DFT results

When the aqueous cleavage of the Si-Ge bond of SiH2(GeH3)-GeH3 (a cluster model of SiGe) by NH2O⁻ (3 further explicit waters, etchant at 1 mol/L, associative path) is calculated with ωB97M-V/SMD//B3LYP-D4 (remark: this method missed its lab check; no saddle was found, so a constrained structure stands in for it), the electronic energy of the second transition state relative to the separated reactants (Si-Ge breaks) is -43.2 kJ/mol.